First-principles data

Formula	Symmetry	System	Method	Remark	Result
In₉AgNi₅	#157	+1% equibiaxial strain in (0001)	DFT-HSE06	-	volume 19 Å³ per atom
In₂Ni₃Se₂ shandite	-	+1% axial strain in the [11̄00] direction	DFT (LDA)	-	density of states within about 0.2 eV of the Fermi level 0.542 states/eV per atom
MnPtPdCu	F-43m	-	DFT-PBEsol	not the ground state	formation energy -0.2 eV per atom
AlHgZr₂	#139	-	PET-OMat-S (machine-learned potential)	-	lowest optical phonon at the zone centre (negative if imaginary) 105.4 cm⁻¹